First-principles data

When V_O near the orthorhombic Hf₀.₅Zr₀.₅O₂(100)/amorphous SiO₂ interface (2-coordinated site (all Si) in amorphous SiO₂, 5.7 Å away from interface 1) is calculated with HISS (remark: one site in one model; shallow levels aren't counted; includes a wider rearrangement of the stack), the most stable charge state for EF at the valence band maximum of orthorhombic Hf₀.₅Zr₀.₅O₂ is 2 e and the stable charge q for EF at the CBM of orthorhombic Hf₀.₅Zr₀.₅O₂ is 0.00 e.